According to r2SCAN, the recoil ejection of Al(OH) from the surface of AlN(10-10), with one OH on each top Al and one H on each top N (kick along the outward normal to the group Al(OH) as a whole, which has 3 Al-N bonds to the surface and whose Al lies 2.16 Å below the highest atom, 0.93 nm² cell at 0 K) (remark: on a coarse k-mesh that may miss the band edges) has a calculated slab Eg before the momentum kick of 5.14 eV.